Simulation summary

h-boron nitride, Al_B–B_N pair, at the measured lattice, charge +3, spin 1/2, about Cs symmetry, nucleus: B with 3 N at 1.56 to 1.57 Å and 1 Al at 2.13 Å, part of the defect and with the most spin by r²SCAN on HSE06 geometries (remark: in a test radical the isotropic part was over 25% off the all-electron value) → isotropic hyperfine parameter a for ¹¹B 180 MHz, axial part b of the boron-11 hyperfine tensor (where A∥ = a + 2b) 35.2 MHz